1. a single Co adatom on Ru(0001) with Ag in a quarter of its top layer: GGA-PBEsol (remark: the added element's arrangement is assumed) shortest adatom–Ru bond length at the global-minimum site 2.31 angstrom, had at the global-minimum site (zero at the clean surface's outermost atom) 1.21 angstrom, QTAIM (Bader) charge at the minimum-energy site 0.09 e, abs(ms) of the adatom from Hirshfeld partitioning, lowest-energy adsorption site 1.47 μB